Within r²SCAN0, alpha-SrSiO3 is found to have a net magnetic moment μ of 0.00 μ_B/atom.
PdF4 (Pna2_1) was studied in HSE06, where its calculated smallest valence-to-conduction band separation at the same k-point equals 3.04 eV.
Within r2SCAN, Ta2Nb3Os4 (I4/mmm) is found to have a net magnetic moment μ of 0.00 μ_B/atom.
Within HSE06, Cs2InCrCl6 (Fm-3m) is found to have an electronic band gap at the HSE06 level of 1.97 eV.